According to r2SCAN ΔSCF on r2SCAN+rVV10 geometries, a surface Ru atom (bonded to 9 Ru, and to C of the adsorbate; level with the adsorbate-free surface's top heavy atom; one of 2 alike) beside intact adsorbed CoCp2 on bare Ru(0001) (coverage 0.99 per nm²) (remark: its lab check passed, but had no case like this; may be in another magnetic state) has a Ru 3d5/2 BE (vs. EF, one-point calibration to experiment) of 279.35 eV, a Ru 3d5/2 chemical shift referenced to the substrate's own Ru 3d5/2 line of -0.65 eV, an initial-state contribution to the substrate-referenced ruthenium 3d5/2 binding-energy shift of -0.36 eV and a screening component of the substrate-referenced ruthenium 3d5/2 binding-energy shift of -0.29 eV.